We ran PBEsol on HSE06 geometries on Au_Ga in GaN (charge 0, spin 1, about Cs symmetry, nucleus: Ga with 4 N at 1.93 to 1.96 Å, 3.12 Å from the atom with the most spin, mean of 2 alike) (remark: the ground state is unsure) and found that its ⁶⁹Ga quadrupolar coupling constant CQ is 6.03 MHz and its net unpaired spin inside the atomic Voronoi polyhedron is 0.007 electrons.